KPbVBr6 (P-31c)
functional: r2SCAN+U+rVV10
mean atoms-in-molecules (AIM) charge on K: 0.85 e
mean atoms-in-molecules (AIM) charge on Pb: 1.22 e
mean atoms-in-molecules (AIM) charge on V: 1.65 e
mean atoms-in-molecules (AIM) charge on Br: -0.62 e

Ag12In5Sr2 (R-3m, No. 166)
functional: DFT-r2SCAN
mean atoms-in-molecules (AIM) charge on Sr: 1.44 e
mean atoms-in-molecules (AIM) charge on Ag: -0.29 e
mean atoms-in-molecules (AIM) charge on In: 0.12 e

Al3Ir2NiScZr2 (Amm2, No. 38)
functional: DFT-r2SCAN
mean atoms-in-molecules (AIM) charge on Sc: 1.60 e
mean atoms-in-molecules (AIM) charge on Zr: 1.64 e
mean atoms-in-molecules (AIM) charge on Ni: -3.01 e
mean atoms-in-molecules (AIM) charge on Ir: -2.95 e
mean atoms-in-molecules (AIM) charge on Al: 1.34 e

GdTiGe (I4/mmm)
functional: DFT-r2SCAN
mean atoms-in-molecules (AIM) charge on Gd: 1.30 e
mean atoms-in-molecules (AIM) charge on Ti: 0.77 e
mean atoms-in-molecules (AIM) charge on Ge: -2.07 e

Ba4MnAs4 (P42/nmc)
functional: r2SCAN+rVV10
mean atoms-in-molecules (AIM) charge on Ba: 1.31 e
mean atoms-in-molecules (AIM) charge on Mn: 0.72 e
mean atoms-in-molecules (AIM) charge on As: -1.49 e

As2InPd7Sb2 (I4/mmm, No. 139)
functional: DFT-r2SCAN
mean atoms-in-molecules (AIM) charge on Pd: -0.28 e
mean atoms-in-molecules (AIM) charge on In: 0.82 e
mean atoms-in-molecules (AIM) charge on Sb: 0.41 e
mean atoms-in-molecules (AIM) charge on As: 0.15 e

HfNb2Ta (P4/mmm, No. 123)
functional: DFT-r2SCAN
mean atoms-in-molecules (AIM) charge on Hf: 0.65 e
mean atoms-in-molecules (AIM) charge on Ta: -0.17 e
mean atoms-in-molecules (AIM) charge on Nb: -0.24 e

Ca3Ga2Ni2 (Pbcm, No. 57)
functional: DFT-r2SCAN
mean atoms-in-molecules (AIM) charge on Ca: 1.30 e
mean atoms-in-molecules (AIM) charge on Ni: -0.97 e
mean atoms-in-molecules (AIM) charge on Ga: -0.98 e

Ba3Ge2N2 (P21/m, No. 11)
functional: r2SCAN+rVV10
mean atoms-in-molecules (AIM) charge on Ba: 1.31 e
mean atoms-in-molecules (AIM) charge on Ge: -0.27 e
mean atoms-in-molecules (AIM) charge on N: -1.69 e

Al3SiY2 (Pmm2, No. 25)
functional: DFT-r2SCAN
mean atoms-in-molecules (AIM) charge on Y: 1.55 e
mean atoms-in-molecules (AIM) charge on Si: -2.57 e

Ca3Co2Ge7 (Cmmm, No. 65)
functional: DFT-r2SCAN
mean atoms-in-molecules (AIM) charge on Ca: 1.36 e
mean atoms-in-molecules (AIM) charge on Co: -0.46 e
mean atoms-in-molecules (AIM) charge on Ge: -0.45 e

PrFe4B4 (P42/n)
functional: DFT-r2SCAN
mean atoms-in-molecules (AIM) charge on Pr: 1.61 e
mean atoms-in-molecules (AIM) charge on Fe: 0.29 e
mean atoms-in-molecules (AIM) charge on B: -0.69 e

BiSn2Sr5 (I4/mcm, No. 140)
functional: DFT-r2SCAN
mean atoms-in-molecules (AIM) charge on Sr: 1.28 e
mean atoms-in-molecules (AIM) charge on Sn: -1.94 e
mean atoms-in-molecules (AIM) charge on Bi: -2.16 e

Ra2CdRuO6 (Fm-3m)
functional: DFT-r2SCAN
mean atoms-in-molecules (AIM) charge on Ra: 1.65 e
mean atoms-in-molecules (AIM) charge on Cd: 1.36 e
mean atoms-in-molecules (AIM) charge on Ru: 2.22 e
mean atoms-in-molecules (AIM) charge on O: -1.15 e

AgFeF5 (C2/c)
functional: r2SCAN+U
mean atoms-in-molecules (AIM) charge on Ag: 1.29 e
mean atoms-in-molecules (AIM) charge on Fe: 2.16 e
mean atoms-in-molecules (AIM) charge on F: -0.69 e

Ag2AuInSr (Imm2, No. 44)
functional: DFT-r2SCAN
mean atoms-in-molecules (AIM) charge on Sr: 1.44 e
mean atoms-in-molecules (AIM) charge on Ag: -0.37 e
mean atoms-in-molecules (AIM) charge on Au: -1.02 e
mean atoms-in-molecules (AIM) charge on In: 0.32 e

CuGa2PtTi2 (P-6m2, No. 187)
functional: DFT-r2SCAN
mean atoms-in-molecules (AIM) charge on Ti: 1.34 e
mean atoms-in-molecules (AIM) charge on Pt: -1.74 e
mean atoms-in-molecules (AIM) charge on Cu: -0.66 e
mean atoms-in-molecules (AIM) charge on Ga: -0.14 e

ScRhPd2 (P4/mmm)
functional: DFT-r2SCAN
mean atoms-in-molecules (AIM) charge on Sc: 1.64 e
mean atoms-in-molecules (AIM) charge on Rh: -0.55 e
mean atoms-in-molecules (AIM) charge on Pd: -0.54 e

Ga2PPd8 (P4/mmm, No. 123)
functional: DFT-r2SCAN
mean atoms-in-molecules (AIM) charge on Pd: -0.18 e
mean atoms-in-molecules (AIM) charge on Ga: 0.69 e
mean atoms-in-molecules (AIM) charge on P: 0.06 e

SrPdGa11 (C2/m)
functional: DFT-r2SCAN
mean atoms-in-molecules (AIM) charge on Sr: 1.38 e
mean atoms-in-molecules (AIM) charge on Pd: -0.73 e
mean atoms-in-molecules (AIM) charge on Ga: -0.06 e

AmBa2O6Yb (C2/m, No. 12)
functional: DFT-r2SCAN
mean atoms-in-molecules (AIM) charge on Ba: 1.58 e
mean atoms-in-molecules (AIM) charge on Yb: 2.13 e
mean atoms-in-molecules (AIM) charge on Am: 2.40 e
mean atoms-in-molecules (AIM) charge on O: -1.28 e

C11H17NO9Zn (P1, No. 1)
functional: r2SCAN+rVV10
mean atoms-in-molecules (AIM) charge on N: -1.32 e
mean atoms-in-molecules (AIM) charge on H: 0.36 e
mean atoms-in-molecules (AIM) charge on Zn: 1.42 e
mean atoms-in-molecules (AIM) charge on C: 0.47 e
mean atoms-in-molecules (AIM) charge on O: -1.26 e

Hf6N2O (P-31m, No. 162)
functional: DFT-r2SCAN
mean atoms-in-molecules (AIM) charge on Hf: 0.91 e
mean atoms-in-molecules (AIM) charge on O: -1.51 e
mean atoms-in-molecules (AIM) charge on N: -1.96 e

Ta2Ir2AlSb (I-42d)
functional: DFT-r2SCAN
mean atoms-in-molecules (AIM) charge on Ta: 1.51 e
mean atoms-in-molecules (AIM) charge on Ir: -2.53 e
mean atoms-in-molecules (AIM) charge on Al: 1.93 e
mean atoms-in-molecules (AIM) charge on Sb: 0.12 e